We ran DFT (PBEsol) on NaCl-type scandium monosulphide (remark: without LO-TO splitting) and found that its highest phonon wavenumber at q = 0 (without LO–TO splitting) is 326 cm^-1.
When cubic SnPb3Te4 (#221) is calculated with DFT (PBE), the isotropic shear modulus μ (Hill approximation) is 24.89 GPa, the VRH Young's modulus is 61.89 GPa, the highest Gamma-point phonon wavenumber of the calculated cell is 76.14 cm^-1, the ΔH_mix relative to PbTe (Fm-3m) and SnTe (Fm-3m) is 4.320 meV per atom, the Poisson's ratio (Hill) is 0.244 and the v_L (polycrystal) is 3.133 km s⁻¹.